Simulation summary

| Formula | Space group | System | Functional | Remark | Result |
|---|---|---|---|---|---|
| zinc-blende GaAs | F-43m | Mg on Ga's site next to interstitial H, charge 0, Cs symmetry, local vibrational mode: the highest of 5, mainly a stretch of As-H | HSE06 at r2SCAN's lattice | the cell may be too small; rough, as the stretch pulls hard on its neighbours | harmonic frequency calculated in the 64-atom host supercell with one k-point 2189 1/cm |
| bare Ir(111) | - | gain peak (mostly the umbrella of CH3 bonded to C) in the infrared difference spectrum (after less before, reacting groups only, field normal to the surface, 20 cm-1 line width) of the step Pt(MeCp)Me3 → Pt(MeCp)Me2* + Me*, 1.0 nm² cell | r2SCAN+rVV10 | such values missed their lab check in r2SCAN+rVV10; other bonds also changed, which the equation doesn't show; the product may have lower forms | harmonic frequency 1360 1/cm |
| Ge(100)-(2×1), with one OH and one H on each dimer, and every OH on the same side of the row | - | band of the symmetric N-C stretch of CH3 bonded to N (3 modes per cell) at the reacting site after the step O-H* + Hf(NMe2)4 → O-Hf(NMe2)3* + HNMe2, 1.3 nm² cell | rev-vdW-DF2 | the product may have lower forms | intensity-weighted mean harmonic frequency 936 1/cm |
| GaN(10-10) surface with each top-layer Ga capped by one OH and each top-layer N by one H | - | band of the torsion of OH bonded to Ga (5 modes per cell), slab model with a cell area of 1.0 nm² | rev-vdW-DF2 | - | intensity-weighted mean harmonic frequency 496 1/cm |
| hydroxylated m-HfO2(-111) surface (OH coverage: 2.3 nm⁻² terminal, 2.3 nm⁻² bridging) | - | gain peak (mostly the C-H stretch of CH2 bonded to Al and C) in the infrared difference spectrum (after less before, reacting groups only, field normal to the surface, 20 cm-1 line width) of the step O-H* + AlEt3 → O-AlEt2* + C2H6, slab model with a cell area of 1.3 nm² | r2SCAN+rVV10 | such values missed their lab check in r2SCAN+rVV10; the product may have lower forms | harmonic frequency 2896 1/cm |
| hydroxylated α-cristobalite SiO2(101) (single silanols, 4.9 OH/nm²) | - | band of the skeletal bend at CH bonded to two C and Zr (the lower in wavenumber of 2 such; 2 modes per cell) at the reacting site after the step O-SiMe3* + ZrCp(NMe2)3 → O-Zr(C5H5)(NMe2)2* + SiMe3(NMe2) (earlier: SiMe3(NMe2) binds at O-H and loses NMe2 as HNMe2), slab model with a cell area of 1.6 nm² | r2SCAN+rVV10 | such values missed their lab check in r2SCAN+rVV10; the product may have lower forms | intensity-weighted mean harmonic frequency 628 1/cm; harmonic frequency ω of the deuterated analog (D for H) 548 1/cm |
| (0001) surface of β-Si3N4 bearing 6.0 NH2 and 6.0 NH per square nanometer | - | band of the Si-N stretch of NH2 bonded to Si (mixed with the motion of the slab's own bonds; the higher in wavenumber of 2 such; 3 modes per cell) at the reacting site after the step Ru(dmbd)(CO)3 → Ru(dmbd)(CO)2* + CO (dmbd = 2,3-dimethylbutadiene), slab model with a cell area of 1.5 nm² | DFT-PBEsol | such values missed their lab check in r2SCAN+rVV10; the product may have lower forms | intensity-weighted mean harmonic frequency 862 1/cm |
| rhombohedral AlLaO3 | R-3c | defect pair of H at an interstitial site and a Si-for-Al substitution (H(i)–Si(Al)), charge 0, C1 symmetry, local vibrational mode: the 3rd highest of 3 | DFT (r2SCAN) | may depend on the cell's size and k-points | harmonic vibrational frequency 1223 1/cm; harmonic vibrational frequency of the deuterated defect (H → D) 908 1/cm; harmonic frequency ω with an O atom 1.73 Å away from the defect's Si labeled as ¹⁸O instead of ¹⁶O 1220 1/cm |
| amorphous InGaZnO4 with 6.9 OH per nm² | - | gain peak (mostly the O-H stretch of OH bonded to Ga) in the infrared difference spectrum (after less before, reacting groups only, field normal to the surface, 20 cm-1 line width) of the step O-Si(SiCl3)Cl2* + H2O → O-Si(SiCl3)Cl(OH)* + HCl (earlier: Si2Cl6 binds at O-H and loses Cl as HCl; SiCl3 = trichlorosilyl), 1.2 nm² cell | r2SCAN+rVV10 | such values missed their lab check in r2SCAN+rVV10; one small patch, and a learned potential made the glass; the product may have lower forms | harmonic frequency 3781 1/cm |
| pristine Ru(0001) | - | band of the bend of CH bonded to two C and Ru (mixed with the C-C stretch of CH bonded to two C and Ru; the 4th highest in wavenumber of 6 such; 2 modes per cell) at the reacting site after the step RuCp2 → C10H9Ru* + H* (RuCp2 dissociates at a C-H bond of a ring), slab model with a cell area of 1.0 nm² | rev-vdW-DF2 | such values missed their lab check in r2SCAN+rVV10; the product may have lower forms | intensity-weighted mean harmonic frequency 986 1/cm |
| CuAu-type As2GaIn | - | defect pair of a Ga vacancy and a Si-for-In substitution (V(Ga)–Si(In)), In and Ga in alternate (001) planes (the real alloy is mostly random), charge -2, C1 symmetry, local vibrational mode: the 3rd highest of 3 | RPBE at r2SCAN's lattice | - | harmonic frequency calculated in the 64-atom host supercell with one k-point 339 1/cm |
| hydroxylated α-Al2O3(0001), with 15.3 bridging OH per nm² | - | band of the O-H stretch of hydrogen-bonded OH bonded to two Al (one mode per cell) at the reacting site after the step O-SiMe3* + Al2Me6 → O-Al2Me5* + SiMe4 (earlier: SiMe3(NMe2) binds at O-H and loses NMe2 as HNMe2), 1.4 nm² cell | r2SCAN+rVV10 | such values missed their lab check in r2SCAN+rVV10; the product may have lower forms | harmonic frequency 3619 1/cm; harmonic frequency ω of the deuterated analog (D for H) 2636 1/cm |
| 4H-CSi | P6_3mc | defect pair of a P-for-Si substitution and a P-for-C substitution (P(Si)–P(C)), 4H polytype, charge 0, Cs symmetry, local vibrational mode: the highest of 3, mostly of atoms other than the defect's P, in a phonon gap | HSE06 at r2SCAN's lattice | its lab check passed, but had no case like this | harmonic vibrational frequency 725 1/cm |
| monoclinic ZrO2 | P21/c | Mg on Zr's site next to N on O's site, charge +2, at a 3-fold site of O, C1 symmetry, local vibrational mode: the highest of 2, mainly a stretch of O-N | PBEsol at r2SCAN's lattice | its lab check passed, but had no case like this | harmonic vibrational frequency 1159 1/cm |
| pristine Rh(111) | - | band of the up-and-down vibration of H bonded to three Rh (2 modes per cell) at the reacting site after the step H2 → H* + H* (H2 dissociates at a bond to H), slab model with a cell area of 1.0 nm² | rev-vdW-DF2 | such values missed their lab check in r2SCAN+rVV10; the product may have lower forms | intensity-weighted mean harmonic frequency 1113 1/cm |
| 2H-S2W | - | N-for-S substitution (N(S)), 2H polytype, at the measured lattice, charge 0, C3v symmetry, local vibrational mode: the 3rd highest of 3, mostly of atoms other than the defect's N, in a phonon gap | RPBE | its lab check passed, but had no case like this | harmonic vibrational frequency 194 1/cm |
| bixbyite In2O3 | Ia-3 | defect pair of an In vacancy and a N-for-O substitution (V(In)–N(O)), charge +2, C1 symmetry, further mode above the host's phonon bands: the 4th highest of 4 calculated, largest on an O with 4 In as neighbours | DFT (r2SCAN) | the defect has a further local mode, which wasn't calculated | harmonic vibrational frequency 643 1/cm |
| zinc-blende GeSi | F-43m | defect pair of F at an interstitial site and a Sn-for-Ge substitution (F(i)–Sn(Ge)), an ordered alloy, charge -1, C3v symmetry, local vibrational mode: the 3rd highest of 3, 2-fold degenerate, in a phonon gap | DFT (r2SCAN) | its lab check passed, but had no case like this; may depend on the cell's size and k-points | harmonic vibrational frequency 267 1/cm |
| pristine Co(0001) | - | band of the bend of CH bonded to two C (the 3rd highest in wavenumber of 3 such; one mode per cell) at the reacting site after the step aniline → NHPh* + H* (aniline dissociates at a bond to H), slab model with a cell area of 0.8 nm² | rev-vdW-DF2 | such values missed their lab check in r2SCAN+rVV10; the product may have lower forms | harmonic frequency 801 1/cm |
| zinc-blende GaP | - | defect pair of H at an interstitial site and a P vacancy (H(i)–V(P)), charge -1, Cs symmetry, local vibrational mode: the 3rd highest of 3, a bend or wag of H across its bond to Ga | DFT (r2SCAN) | less sure, as it changed much with one k-point | harmonic vibrational frequency 527 1/cm |
| w-AlN | - | defect pair of a S-for-N substitution and a C-for-N substitution (S(N)–C(N)), charge +1, Cs symmetry, local vibrational mode: the only one, in a phonon gap | RPBE at r2SCAN's lattice | its lab check passed, but had no case like this | harmonic vibrational frequency 591 1/cm |
| pristine Mo(110) | - | gain peak (mostly the umbrella of CH3 bonded to Si) in the infrared difference spectrum (after less before, reacting groups only, field normal to the surface, 20 cm-1 line width) of the step SiMe3(NMe2) → SiMe3* + NMe2*, slab model with a cell area of 1.1 nm² | r2SCAN+rVV10 | such values missed their lab check in r2SCAN+rVV10; the product may have lower forms | harmonic frequency 1232 1/cm |
| 2H-MoS2 | P6_3/mmc | defect pair of H at an interstitial site and a Se-for-S substitution (H(i)–Se(S)), 2H polytype, at the measured lattice, charge 0, C1 symmetry, local vibrational mode: the highest of 3, mainly a stretch of S-H | RPBE | - | harmonic vibrational frequency 1937 1/cm |
| HfO4Zr | Pc | defect pair of H at an interstitial site and a W-for-Hf substitution (H(i)–W(Hf)), polar orthorhombic phase, Hf and Zr in alternate (001) planes, charge 0, C1 symmetry, local vibrational mode: the highest of 3, mainly a stretch of W-H | DFT (r2SCAN) | - | harmonic vibrational frequency 2092 1/cm; harmonic vibrational frequency of the deuterated defect (H → D) 1486 1/cm |
| hydroxylated (0001) face of wurtzite-phase ZnO with bridging OH at an areal density of 5.6 nm⁻² | - | band of the O-H stretch of weakly hydrogen-bonded OH bonded to three Zn (one mode per cell) at the reacting site after the step O-H* + MoO2Cl2 → O-MoO2Cl* + HCl, slab model with a cell area of 1.1 nm² | r2SCAN+rVV10 | such values missed their lab check in r2SCAN+rVV10; the slab has an unscreened polarization field; the product may have lower forms | harmonic frequency 3787 1/cm; harmonic frequency ω of the deuterated analog (D for H) 2758 1/cm |
| pristine W(110) | - | band of the C-H stretch of CH bonded to two C and W (the highest in wavenumber of 3 such; 2 modes per cell) at the reacting site after the step aniline → NHPh* + H* (aniline dissociates at a bond to H), slab model with a cell area of 1.1 nm² | DFT-PBEsol | such values missed their lab check in r2SCAN+rVV10; the product may have lower forms | intensity-weighted mean harmonic frequency 3084 1/cm |
| OH/Si(111) at 1 ML coverage (one OH atop each surface Si) | - | band of the O-H stretch of OH bonded to Hf and Si (2 modes per cell) at the reacting site after the step O-H* + HfCl4 → O-HfCl3* + HCl, slab model with a cell area of 1.2 nm² | r2SCAN+rVV10 | an idealized termination; the product may have lower forms | intensity-weighted mean harmonic frequency 3677 1/cm; anharmonic frequency (Morse estimate) 3485 1/cm; harmonic frequency ω of the deuterated analog (D for H) 2676 1/cm |
| 2H-Se2W | P6_3/mmc | defect pair of a W vacancy and an O-for-Se substitution (V(W)–O(Se)), 2H polytype, at the measured lattice, charge -3, Cs symmetry, local vibrational mode: the 2nd highest of 4, an asymmetric W-O-W stretch | hybrid DFT (HSE06) | - | harmonic vibrational frequency 453 1/cm |